Relaxed structures from a DFT study of interstitial H near the interface of HfO2/SiO2 on Si(001) (model 2)

They can include metastable forms and reference structures, such as a clean host or a free molecule. Learned potentials proposed many of the starting structures, and made any amorphous part.

A periodic cell (H5Hf33O130Si122, charge +1), relaxed in HSE06:
290
Lattice="10.8885 0 0 0 10.8885 0 -0.2638 -0.329 39.0348" pbc="T T T"
O 7.95 7.966 0.204
O 2.729 8.059 0.266
O 2.662 2.562 0.359
Si 1.64 6.889 0.616
Si 9.013 9.16 0.57
Si 7.339 1.612 0.657
Si 8.957 3.42 0.746
Si 6.84 6.867 0.7
Si 1.57 1.417 0.756
Si 3.743 3.694 0.809
Si 3.834 9.176 0.751
Si 10.765 8.012 1.75
Si 5.454 2.507 1.872
Si 8.02 5.223 1.929
Si 10.763 2.519 1.973
Si 2.663 10.713 2.049
Si 8.084 10.743 2.049
Si 2.614 5.299 2.071
Si 5.359 8.019 2.087
Si 9.456 6.623 3.211
Si 4.084 1.188 3.322
Si 1.201 3.93 3.348
Si 6.685 3.901 3.335
Si 1.209 9.325 3.271
Si 9.511 1.13 3.396
Si 4.016 6.613 3.409
Si 6.69 9.418 3.405
Si 2.655 2.56 4.636
Si 8.105 7.987 4.631
Si 8.09 2.535 4.663
Si 5.354 5.235 4.735
Si 10.756 5.298 4.684
Si 2.595 7.992 4.663
Si 10.832 10.66 4.733
Si 5.34 10.737 4.768
Si 1.319 1.176 6.018
Si 9.421 3.909 6.038
Si 1.258 6.632 6.036
Si 6.74 6.627 6.019
Si 6.735 1.206 6.065
Si 3.978 3.894 6.071
Si 3.953 9.343 6.051
Si 9.438 9.32 6.059
Si 10.82 2.537 7.357
Si 5.372 2.554 7.419
Si 2.616 5.276 7.4
Si 8.07 5.269 7.398
Si 5.346 7.971 7.371
Si 10.802 7.971 7.414
Si 2.627 10.711 7.418
Si 8.075 10.705 7.4
Si 4.012 1.174 8.746
Si 9.452 1.189 8.733
Si 1.266 3.9 8.743
Si 6.707 9.324 8.736
Si 6.725 3.927 8.783
Si 3.986 6.63 8.764
Si 9.434 6.613 8.758
Si 1.262 9.342 8.772
Si 2.657 2.55 10.075
Si 8.134 2.576 10.114
Si 10.777 5.242 10.103
Si 5.345 5.276 10.131
Si 2.633 7.997 10.141
Si 8.07 7.971 10.105
Si 5.357 10.685 10.086
Si 10.752 10.679 10.101
Si 1.261 1.175 11.357
Si 6.759 1.16 11.376
Si 1.224 6.609 11.447
Si 4.008 3.886 11.477
Si 6.724 6.627 11.489
Si 9.393 9.325 11.501
Si 4.015 9.364 11.499
Si 9.469 3.93 11.554
Si 5.44 2.482 12.748
Si 0.017 2.507 12.801
Si 2.595 5.259 12.778
Si 10.736 7.93 12.847
Si 8.03 10.73 12.828
Si 2.58 10.759 12.75
Si 8.041 5.28 12.913
Si 5.417 8.022 12.858
Si 3.965 1.238 14.074
Si 9.488 1.169 14.105
Si 4 6.611 14.077
Si 1.254 9.346 14.082
Si 1.365 3.841 14.223
Si 6.722 3.797 14.226
Si 9.336 6.677 14.342
Si 6.66 9.467 14.307
Si 4.952 4.88 15.296
Si 2.806 8.157 15.348
Si 3.384 3.102 15.404
Si 10.526 4.917 15.367
Si 10.645 10.523 15.425
Si 8.373 2.646 15.527
Si 4.871 10.526 15.521
Si 8.278 8.449 15.68
O 9.414 3.847 15.896
O 3.867 9.282 15.887
O 9.526 9.455 16.002
H 0.405 0.267 16.607
O 2.093 7.45 16.633
H 5.25 5.229 16.715
O 0.414 5.342 16.716
O 8.052 1.876 16.934
O 5.056 0.379 16.976
O 3.794 2.694 16.976
O 7.57 8.308 17.178
Si 1.177 6.474 17.505
Si 4.647 1.666 17.881
O 0.023 7.372 18.195
Si 7.604 1.441 18.424
O 2.102 5.627 18.542
O 7.583 10.691 18.518
O 6.08 2.04 18.589
Si 7.571 9.081 18.602
O 3.589 1.471 19.129
O 3.895 7.4 19.088
O 4.131 9.932 19.403
O 8.639 2.014 19.546
O 6.314 8.529 19.507
O 8.86 8.552 19.459
Si 10.341 7.891 19.59
Si 3.054 6.162 19.707
Si 4.742 8.524 19.872
Si 3.628 0.318 20.222
O 4.144 5.131 20.267
O 0.553 8.769 20.314
O 9.973 6.583 20.549
O 10.473 3.771 20.585
Si 9.643 2.368 20.793
O 6.751 5.784 20.76
O 2.011 6.557 20.921
O 2.223 -0.127 20.955
O 10.725 1.124 20.99
Si 5.394 5.091 21.284
O 4.236 8.354 21.428
O 4.578 0.673 21.467
Hf 8.239 6.716 21.633
O 5.565 3.547 21.689
Hf 1.96 8.502 21.706
Hf 0.23 5.234 21.801
O 6.984 10.487 21.797
Si 1.009 0.531 21.916
O 8.789 2.418 22.184
O 9.071 8.669 22.29
Si 5.651 0.215 22.538
O 6.792 7.932 22.618
O 9.155 5.441 22.747
Si 7.644 9.334 22.728
O 0.68 10.005 22.698
O 5.06 5.732 22.803
O 1.635 1.581 22.928
O 0.563 7.34 22.987
O -0.017 3.758 23.107
O 2.043 5.007 23.147
O 6.014 1.482 23.501
O 2.899 8.172 23.524
Hf 5.38 3.56 23.619
Hf 4.904 7.727 23.614
O 5.318 9.958 23.666
Hf 9.095 3.332 23.899
Hf 10.376 8.829 23.996
Hf 1.61 3.178 24.128
O 7.982 9.95 24.189
O 3.677 2.82 24.348
O 7.182 3.985 24.283
Hf 1.967 6.541 24.463
O 8.964 7.691 24.967
O -0.134 2.417 25.222
O 3.821 6.567 25.194
Hf 6.641 0.406 25.256
O 8.252 1.863 25.262
O 6.147 7.521 25.277
O 0.648 5.247 25.39
O 0.003 10.242 25.395
O 0.665 7.834 25.631
O 5.227 4.377 25.893
O 9.102 4.472 25.922
Hf 9.961 6.329 26.127
O 5.827 1.964 26.212
O 2.035 3.351 26.153
Hf 9.791 0.843 26.282
Hf 7.178 3.592 26.39
Hf 7.532 8.587 26.393
Hf 3.909 2.748 26.459
O 5.686 10.028 26.451
O 8.184 10.53 26.592
Hf 5.205 6.302 26.743
Hf 0.226 3.71 27.029
Hf 1.128 9.388 27.072
O 3.326 0.966 27.23
O 3.025 8.856 27.315
O 6.895 5.248 27.518
O 9.041 7.646 27.464
O 9.746 2.31 27.697
O 6.343 7.773 27.834
O 0.058 0.03 27.873
O 10.695 5.565 27.886
Hf 4.49 10.178 28.142
O 3.836 6.194 28.218
O 7.293 2.828 28.323
O 3.83 3.459 28.37
O 1.12 2.7 28.537
O 0.793 8.083 28.546
O 6.464 10.128 29.103
Hf 2.842 1.764 29.203
Hf 2.755 7.658 29.24
O 4.697 0.948 29.338
Hf 9.944 7.156 29.281
O 2.481 10.405 29.321
Hf 10.52 1.377 29.443
Hf 7.186 4.554 29.482
Hf 6.647 1.297 29.568
O 4.449 8.622 29.609
O 8.642 0.759 29.75
O 8.877 5.508 29.791
Hf 6.397 8.16 29.862
Hf 4.116 4.712 30.006
O 5.898 6.022 29.961
O 8.541 8.42 30.106
O 5.71 3.243 30.259
O 2.692 5.999 30.484
O 1.399 1.315 30.565
O 10.569 10.385 30.789
O 2.945 3.188 30.889
O 10.469 2.912 31.046
O -0.11 6.518 30.996
O 1.999 8.293 31.11
Hf 1.705 10.258 31.215
Hf 8.601 10.244 31.254
O 7.879 3.881 31.401
O 6.925 1.186 31.53
Hf 9.758 4.799 31.58
O 6.77 9.249 31.688
O 3.492 -0.166 32.043
Hf 1.349 2.751 32.052
O 4.969 4.712 32.154
Hf 1.602 6.59 32.249
Hf 6.314 2.988 32.258
O 0.834 4.642 32.474
O 5.491 7.363 32.522
O 1.125 0.737 32.945
Si 4.796 6.006 33.144
Si 6.225 8.687 33.115
O 8.883 10.349 33.227
O 9.036 5.408 33.292
O 3.243 6.293 33.329
Si 4.192 0.044 33.444
O 4.95 1.535 33.423
O 0.624 7.627 33.607
O 5.204 9.741 33.812
O 7.446 8.431 34.143
O 6.552 3.351 34.199
H 5.191 1.875 34.298
O 1.605 2.612 34.415
Si 1.624 0.917 34.469
O 5.653 5.799 34.484
O 3.094 0.271 34.633
Si 8.581 9.542 34.605
Si 9.277 5.166 34.859
O 10.219 3.831 34.99
Si 0.074 7.658 35.111
Si 6.42 4.585 35.225
O 9.944 8.915 35.222
O 10.067 6.38 35.527
Si 0.812 3.576 35.563
O 0.7 0.413 35.665
O 7.908 4.991 35.686
O 1.651 4.905 35.782
O 7.91 10.395 35.822
O 1.364 7.546 36.116
O 5.491 4.273 36.496
Si 1.945 6.172 36.78
O 0.711 2.67 36.887
Si 0.198 1.135 37.044
O 3.56 6.171 36.958
O 9.491 1.084 37.126
Si 8.329 -0.035 37.323
Si 4.691 5.175 37.58
O 7.093 0.66 38.126
O 1.143 5.886 38.166
O 8.969 9.626 38.179
O 0.84 0.456 38.343
H 9.062 3.484 38.395
O 5.771 6.034 38.405
O 3.95 4.076 38.47
H 4.195 9.44 38.574

A periodic cell (H5Hf33O130Si122, net moment 1 μB), relaxed in HSE06:
290
Lattice="10.8885 0 0 0 10.8885 0 -0.2638 -0.329 39.0348" pbc="T T T"
O 7.946 7.993 0.201
O 2.59 2.639 0.343
O 2.711 8.086 0.29
Si 7.491 1.676 0.621
Si 1.635 6.9 0.61
Si 9.019 9.178 0.554
Si 1.566 1.438 0.735
Si 9.049 3.5 0.714
Si 6.829 6.89 0.668
Si 3.825 9.205 0.744
H 5.07 1.18 0.761
Si 3.722 3.717 0.796
Si 5.37 2.365 1.743
Si 10.755 8.019 1.744
Si 8.005 5.236 1.9
Si 10.779 2.537 1.982
Si 2.66 10.745 2.049
Si 8.098 10.773 2.039
Si 2.617 5.323 2.075
Si 5.357 8.044 2.07
Si 9.431 6.639 3.201
Si 6.678 3.869 3.283
Si 1.202 9.343 3.253
Si 4.034 1.217 3.37
Si 9.516 1.152 3.395
Si 1.206 3.956 3.354
Si 4.02 6.639 3.4
Si 6.679 9.455 3.385
Si 8.089 8.015 4.617
Si 8.08 2.546 4.65
Si 2.632 2.593 4.673
Si 5.356 5.229 4.696
Si 10.74 5.319 4.672
Si 2.591 8.014 4.651
Si 10.832 10.674 4.726
Si 5.327 10.757 4.767
Si 1.3 1.192 6.028
Si 9.407 3.928 6.025
Si 6.729 6.637 5.995
Si 1.249 6.654 6.022
Si 9.429 9.34 6.049
Si 3.944 9.359 6.048
Si 6.726 1.224 6.059
Si 3.979 3.924 6.072
Si 5.367 2.575 7.414
Si 10.801 2.556 7.355
Si 2.609 5.303 7.392
Si 8.061 5.29 7.385
Si 5.336 7.981 7.358
Si 10.795 7.992 7.403
Si 2.621 10.729 7.416
Si 8.068 10.724 7.392
Si 4.006 1.195 8.74
Si 9.438 1.208 8.731
Si 1.258 3.921 8.731
Si 9.427 6.633 8.746
Si 6.699 9.338 8.723
Si 6.719 3.949 8.776
Si 3.977 6.652 8.761
Si 1.254 9.361 8.766
Si 2.649 2.571 10.065
Si 8.124 2.598 10.11
Si 5.338 5.296 10.124
Si 10.77 5.263 10.093
Si 2.626 8.019 10.136
Si 8.063 7.99 10.095
Si 5.352 10.702 10.075
Si 10.744 10.699 10.094
Si 1.254 1.196 11.347
Si 6.75 1.18 11.368
Si 1.216 6.629 11.439
Si 4.001 3.906 11.468
Si 9.463 3.951 11.546
Si 6.718 6.647 11.481
Si 9.385 9.345 11.492
Si 4.009 9.385 11.491
Si 2.575 -0.106 12.741
Si 5.432 2.503 12.74
Si 0.012 2.528 12.791
Si 2.59 5.278 12.77
Si 5.41 8.043 12.85
Si 10.729 7.951 12.838
Si 8.023 10.751 12.819
Si 8.037 5.302 12.906
Si 9.482 1.192 14.095
Si 3.959 1.259 14.067
Si 3.992 6.632 14.07
Si 1.25 9.368 14.07
Si 6.717 3.818 14.216
Si 1.361 3.859 14.213
Si 9.333 6.699 14.336
Si 6.654 9.488 14.298
Si 4.946 4.9 15.288
Si 2.796 8.177 15.343
Si 3.38 3.121 15.401
Si 10.527 4.939 15.359
Si 10.641 10.545 15.412
Si 8.369 2.669 15.52
Si 4.865 10.547 15.514
Si 8.273 8.47 15.67
O 9.409 3.872 15.879
O 3.861 9.303 15.871
O 9.522 9.475 15.98
H 0.401 0.289 16.594
O 2.074 7.475 16.619
H 5.249 5.252 16.704
O 0.43 5.352 16.699
O 8.048 1.9 16.921
O 5.048 0.405 16.96
O 3.79 2.713 16.968
O 7.56 8.329 17.157
Si 1.18 6.485 17.506
Si 4.643 1.686 17.88
O 0.017 7.363 18.195
Si 7.605 1.462 18.418
O 2.128 5.639 18.517
O 7.572 10.713 18.484
O 6.08 2.064 18.572
Si 7.572 9.103 18.588
O 3.588 1.488 19.123
O 3.899 7.424 19.056
O 8.879 8.598 19.412
O 4.136 9.956 19.375
O 8.643 2.029 19.529
O 6.314 8.547 19.479
Si 10.337 7.903 19.59
Si 3.068 6.186 19.693
Si 4.742 8.546 19.852
Si 3.625 0.328 20.215
O 4.168 5.164 20.244
O 0.561 8.783 20.29
O 9.956 6.6 20.544
O 10.463 3.799 20.557
Si 9.643 2.396 20.789
O 6.773 5.798 20.757
O 2.218 -0.112 20.935
O 2.017 6.575 20.892
O 10.728 1.151 20.98
Si 5.41 5.112 21.276
O 4.236 8.375 21.401
O 4.582 0.673 21.454
O 5.568 3.565 21.665
Hf 8.254 6.711 21.675
Hf 1.952 8.513 21.708
O 6.985 10.476 21.739
Hf 0.238 5.242 21.807
Si 1.009 0.549 21.907
O 8.776 2.442 22.166
O 9.09 8.656 22.25
Si 5.673 0.213 22.51
O 6.81 7.949 22.62
Si 7.678 9.349 22.685
O 0.676 10.024 22.684
O 9.193 5.447 22.778
O 5.074 5.752 22.787
O 1.654 1.59 22.912
O 0.571 7.364 22.963
O -0.008 3.725 23.059
O 2.028 5.027 23.115
O 6.049 1.484 23.456
O 2.914 8.186 23.508
Hf 5.404 3.539 23.602
Hf 4.916 7.727 23.616
O 5.356 9.968 23.652
Hf 9.115 3.327 23.906
Hf 10.384 8.857 24.024
Hf 1.614 3.197 24.112
O 8.062 10.013 24.108
O 3.68 2.821 24.306
O 7.199 3.983 24.258
Hf 1.961 6.564 24.457
O 8.962 7.718 24.96
Hf 6.679 0.4 25.225
O -0.128 2.416 25.195
O 3.818 6.558 25.169
O 8.27 1.86 25.253
O 0.654 5.229 25.349
O 6.144 7.521 25.267
O 0.056 10.247 25.419
O 0.66 7.827 25.598
O 5.224 4.383 25.842
O 9.097 4.485 25.892
O 5.83 1.972 26.128
O 2.046 3.338 26.131
Hf 9.977 6.34 26.114
Hf 9.81 0.837 26.282
Hf 3.928 2.758 26.406
Hf 7.176 3.607 26.381
Hf 7.523 8.567 26.405
O 5.709 10.048 26.433
O 8.214 10.498 26.545
Hf 5.176 6.303 26.749
Hf 0.226 3.708 27.012
O 3.097 8.806 27.215
Hf 1.199 9.422 27.154
O 3.352 0.99 27.258
O 6.846 5.234 27.517
O 8.982 7.567 27.46
O 9.743 2.325 27.673
O 6.299 7.777 27.81
O 0.078 0.063 27.874
O 10.696 5.539 27.854
Hf 4.492 10.138 28.122
O 3.839 6.218 28.245
O 7.243 2.803 28.289
O 3.878 3.518 28.311
O 1.119 2.728 28.523
O 0.753 7.998 28.462
O 6.469 10.131 29.062
Hf 2.908 1.911 29.167
O 2.325 10.03 29.198
Hf 9.929 7.116 29.285
Hf 2.727 7.734 29.27
O 4.616 0.849 29.424
Hf 10.525 1.38 29.44
Hf 7.174 4.497 29.507
O 8.625 0.77 29.642
Hf 6.615 1.278 29.562
O 4.475 8.62 29.619
O 8.876 5.446 29.749
Hf 6.424 8.144 29.841
Hf 4.142 4.802 30.001
O 5.945 6.042 29.974
O 8.561 8.434 30.057
O 5.658 3.211 30.248
O 1.521 1.256 30.482
O 2.728 6.058 30.52
O 2.905 3.292 30.799
O 10.513 10.494 30.801
O 10.505 2.845 31.031
O -0.158 6.43 30.994
O 1.811 8.232 31.09
Hf 1.644 10.201 31.186
Hf 8.533 10.319 31.242
O 7.855 3.797 31.349
O 7.013 1.11 31.499
Hf 9.704 4.71 31.566
O 6.793 9.174 31.658
Hf 1.393 2.732 32.013
O 4.965 4.768 32.126
O 3.387 10.381 32.067
Hf 6.147 2.887 32.302
Hf 1.552 6.531 32.251
O 0.803 4.583 32.477
O 5.355 7.45 32.63
O 4.678 1.639 32.837
O 1.161 0.76 32.911
Si 6.19 8.752 33.117
Si 4.745 6.021 33.164
O 8.861 10.346 33.216
Si 4.211 0.165 33.265
O 9.014 5.354 33.283
O 3.177 6.226 33.363
O 0.579 7.588 33.601
O 5.346 9.985 33.727
O 7.406 8.437 34.148
O 6.55 3.327 34.174
Si 1.707 0.943 34.425
O 1.606 2.635 34.385
O 5.617 5.768 34.489
O 3.196 0.381 34.552
Si 8.553 9.536 34.583
Si 9.246 5.138 34.852
O 10.203 3.817 35.017
Si 0.031 7.641 35.099
Si 6.395 4.543 35.2
O 9.915 8.908 35.213
Si 0.814 3.572 35.535
O 10.021 6.367 35.524
O 0.81 0.397 35.638
O 7.878 4.963 35.683
O 1.632 4.912 35.778
O 7.909 10.391 35.818
O 1.319 7.547 36.116
O 5.483 4.267 36.503
Si 1.926 6.179 36.76
O 0.757 2.659 36.862
O 3.542 6.191 36.946
Si 0.27 1.118 36.994
O 9.562 1.06 37.065
Si 8.383 -0.028 37.283
Si 4.683 5.195 37.55
O 7.19 0.708 38.12
O 1.146 5.898 38.168
O 8.999 9.637 38.173
O 0.867 0.452 38.331
H 9.191 3.564 38.376
O 5.758 6.073 38.379
O 3.944 4.13 38.486
H 4.173 9.449 38.554

A periodic cell (H5Hf33O130Si122, charge -1), relaxed in HSE06:
290
Lattice="10.8885 0 0 0 10.8885 0 -0.2638 -0.329 39.0348" pbc="T T T"
O 7.944 7.935 0.25
O 2.701 8.047 0.325
O 2.667 2.54 0.385
Si 7.345 1.585 0.646
Si 1.623 6.864 0.645
Si 9.005 9.134 0.579
Si 1.57 1.391 0.744
Si 8.956 3.4 0.736
Si 6.817 6.842 0.705
Si 3.749 3.679 0.805
Si 3.822 9.158 0.766
Si 10.755 7.995 1.771
Si 5.458 2.487 1.869
Si 8.011 5.199 1.927
Si 10.763 2.501 1.965
Si 2.617 5.277 2.086
Si 5.352 8.004 2.103
Si 2.66 10.703 2.062
Si 8.084 10.726 2.057
Si 9.443 6.603 3.218
Si 4.085 1.177 3.327
Si 6.683 3.881 3.338
Si 1.206 9.313 3.281
Si 9.512 1.12 3.397
Si 1.197 3.909 3.351
Si 4.012 6.598 3.422
Si 6.687 9.406 3.413
Si 2.654 2.547 4.642
Si 8.1 7.974 4.639
Si 8.091 2.523 4.669
Si 5.357 5.221 4.74
Si 10.753 5.283 4.686
Si 2.592 7.981 4.672
Si 10.832 10.652 4.74
Si 5.339 10.727 4.775
Si 1.319 1.167 6.026
Si 9.42 3.899 6.045
Si 1.253 6.62 6.041
Si 6.737 6.617 6.027
Si 6.735 1.196 6.071
Si 3.977 3.884 6.076
Si 3.951 9.334 6.059
Si 9.436 9.311 6.063
Si 5.373 2.547 7.424
Si 10.822 2.53 7.364
Si 2.617 5.269 7.405
Si 8.072 5.263 7.405
Si 5.345 7.964 7.378
Si 10.801 7.964 7.419
Si 2.628 10.704 7.426
Si 8.076 10.697 7.406
Si 9.452 1.184 8.738
Si 1.267 3.896 8.749
Si 6.707 9.319 8.743
Si 4.013 1.169 8.753
Si 6.725 3.922 8.789
Si 3.986 6.625 8.771
Si 9.433 6.609 8.766
Si 1.261 9.336 8.777
Si 2.66 2.549 10.081
Si 8.136 2.575 10.119
Si 10.779 5.241 10.11
Si 5.349 5.275 10.138
Si 2.634 7.994 10.147
Si 8.071 7.97 10.114
Si 5.36 10.683 10.092
Si 10.753 10.676 10.106
Si 1.262 1.174 11.36
Si 6.761 1.162 11.381
Si 4.012 3.887 11.482
Si 1.225 6.61 11.455
Si 6.725 6.627 11.5
Si 9.394 9.327 11.508
Si 4.017 9.362 11.503
Si 9.47 3.93 11.559
Si 0.021 2.509 12.803
Si 5.445 2.487 12.754
Si 2.601 5.261 12.784
Si 8.032 10.736 12.834
Si 2.585 10.763 12.752
Si 8.049 5.285 12.923
Si 10.739 7.934 12.854
Si 5.416 8.024 12.868
Si 3.969 1.242 14.076
Si 9.489 1.18 14.111
Si 3.996 6.617 14.092
Si 1.261 9.353 14.083
Si 1.37 3.841 14.222
Si 6.727 3.804 14.232
Si 6.661 9.475 14.31
Si 9.344 6.685 14.354
Si 4.954 4.883 15.302
Si 3.387 3.105 15.411
Si 10.547 4.93 15.376
Si 2.799 8.163 15.367
Si 10.651 10.532 15.424
Si 8.381 2.662 15.539
Si 4.872 10.536 15.531
Si 8.277 8.459 15.685
O 9.423 3.866 15.886
O 3.87 9.289 15.879
O 9.534 9.458 15.98
H 0.412 0.274 16.604
O 2.064 7.476 16.638
H 5.257 5.232 16.718
O 0.471 5.333 16.701
O 8.058 1.9 16.935
O 5.049 0.401 16.968
O 3.792 2.699 16.973
O 7.554 8.331 17.158
Si 1.193 6.469 17.539
Si 4.647 1.679 17.899
O 0.011 7.319 18.22
Si 7.613 1.464 18.439
O 2.162 5.632 18.528
O 7.569 10.717 18.475
O 6.086 2.068 18.571
Si 7.576 9.106 18.598
O 3.593 1.492 19.137
O 3.905 7.437 19.058
O 8.903 8.623 19.382
O 4.146 9.97 19.373
O 8.646 2.032 19.544
O 6.316 8.552 19.474
Si 10.336 7.897 19.613
Si 3.085 6.201 19.718
Si 4.744 8.558 19.863
Si 3.626 0.328 20.233
O 4.193 5.191 20.271
O 0.57 8.784 20.28
O 10.448 3.825 20.554
O 9.937 6.608 20.572
Si 9.646 2.419 20.814
O 6.793 5.825 20.788
O 2.214 -0.102 20.937
O 2.018 6.59 20.894
O 10.736 1.178 20.989
Si 5.428 5.145 21.319
O 4.242 8.395 21.406
O 4.588 0.67 21.466
O 5.595 3.6 21.697
Hf 1.939 8.523 21.735
O 6.985 10.454 21.699
Hf 0.243 5.248 21.842
Hf 8.266 6.706 21.752
Si 1.011 0.564 21.922
O 8.771 2.458 22.18
O 9.107 8.645 22.221
Si 5.702 0.21 22.5
O 6.836 7.969 22.672
Si 7.716 9.368 22.668
O 0.665 10.036 22.683
O 9.239 5.453 22.84
O 5.092 5.804 22.81
O 1.671 1.587 22.928
O 0.009 3.682 23.032
O 0.576 7.393 22.971
O 2.017 5.056 23.11
O 6.114 1.482 23.418
O 2.927 8.209 23.517
Hf 5.468 3.502 23.64
Hf 4.929 7.738 23.659
O 5.408 9.985 23.668
Hf 9.144 3.316 23.945
O 8.175 10.096 24.033
Hf 1.631 3.221 24.109
Hf 10.368 8.899 24.063
O 3.685 2.843 24.251
O 7.258 3.999 24.274
Hf 1.957 6.592 24.474
O 8.952 7.752 24.983
Hf 6.734 0.398 25.212
O -0.111 2.423 25.226
O 3.819 6.584 25.18
O 8.303 1.854 25.274
O 0.621 5.244 25.3
O 6.152 7.54 25.318
O 0.093 10.278 25.44
O 0.652 7.844 25.602
O 5.251 4.405 25.784
O 9.117 4.471 25.94
O 5.846 2.006 26.005
O 2.058 3.397 26.107
Hf 9.972 6.353 26.115
Hf 9.83 0.841 26.343
Hf 3.942 2.767 26.348
Hf 7.186 3.607 26.43
O 5.757 10.076 26.446
Hf 7.498 8.568 26.506
O 8.249 10.477 26.533
Hf 5.189 6.305 26.767
Hf 0.214 3.701 27.006
O 3.392 1.019 27.21
O 3.117 8.864 27.213
Hf 1.213 9.459 27.183
O 6.837 5.247 27.508
O 8.985 7.552 27.492
O 9.712 2.318 27.738
O -0.126 5.554 27.827
O 0.035 0.036 27.93
O 6.272 7.808 27.886
Hf 4.523 10.171 28.138
O 3.938 3.595 28.174
O 3.813 6.298 28.23
O 7.179 2.782 28.329
O 1.113 2.615 28.425
O 0.766 8.012 28.463
Hf 2.939 2.029 29.105
O 6.485 10.162 29.11
O 2.368 10.043 29.21
Hf 9.974 7.053 29.287
Hf 2.71 7.828 29.31
O 4.593 0.886 29.407
Hf 10.572 1.405 29.552
Hf 7.174 4.477 29.576
Hf 6.572 1.294 29.733
O 8.938 5.389 29.68
O 4.484 8.671 29.675
Hf 4.121 4.924 29.883
O 5.988 6.09 29.949
O 8.614 0.813 30.014
Hf 6.389 8.165 29.965
O 8.605 8.375 30.14
O 5.528 3.31 30.245
O 1.663 1.308 30.509
O 2.741 3.555 30.467
O 2.777 6.208 30.551
O -0.208 10.464 30.781
O 10.607 2.845 31.009
O -0.11 6.383 30.98
O 1.795 8.327 31.154
O 7.897 3.766 31.274
Hf 8.778 10.137 31.27
Hf 1.835 10.294 31.259
Hf 9.743 4.607 31.511
O 6.46 1.265 31.645
O 6.84 9.334 31.738
O 4.806 4.89 32.042
Hf 1.73 2.78 32.084
O 3.593 10.47 32.178
Hf 5.483 2.866 32.34
Hf 1.56 6.552 32.265
O 5.606 7.378 32.384
O 0.957 4.587 32.522
O 3.597 2.412 32.643
O 1.205 0.698 32.947
Si 4.751 6.137 33.068
Si 6.283 8.668 33.123
O 9.092 5.268 33.252
O 8.989 10.3 33.258
O 3.246 6.552 33.355
Si 4.291 -0.088 33.581
O 0.507 7.521 33.637
H 5.282 0.979 33.748
O 5.188 9.487 33.965
O 6.209 3.314 34.121
O 7.527 8.371 34.123
O 5.608 5.857 34.407
Si 1.685 0.881 34.472
O 1.587 2.553 34.529
Si 8.62 9.496 34.61
O 3.134 0.22 34.71
Si 9.226 5.056 34.821
O 10.177 3.752 35.092
Si 6.287 4.561 35.101
Si -0.016 7.558 35.135
O 9.928 8.861 35.322
Si 0.78 3.498 35.613
O 7.808 4.845 35.557
O 9.944 6.299 35.551
O 0.727 0.36 35.673
O 7.91 10.353 35.822
O 1.614 4.838 35.858
O 1.265 7.472 36.163
O 5.422 4.342 36.452
Si 1.879 6.122 36.807
Si 0.219 1.069 37.034
O 0.69 2.617 36.972
O 3.488 6.186 37.034
O 9.508 1.018 37.169
Si 8.331 -0.079 37.306
Si 4.655 5.19 37.563
O 7.1 0.618 38.139
O 1.103 5.848 38.226
O 8.949 9.583 38.197
O 0.852 0.392 38.362
H 9.064 3.471 38.391
O 5.734 6.039 38.425
O 3.972 4.069 38.491
H 4.18 9.41 38.584
